Simulation summary

* BaAuAl (Pnma): MACE-MPA-0 (machine-learned potential) volume 29.6 Å³/atom